First-principles data

compound & symmetry & functional & largest lasting moment of a d shell in the paramagnet [μB] & largest instantaneous moment of a d shell [μB] & mass enhancement of the quasiparticles \\
\hline
Mn$_{4}$CaGe$_{6}$ & No. 121 & PBEsol+DMFT & 1.250 & 2.254 & 2.475 \\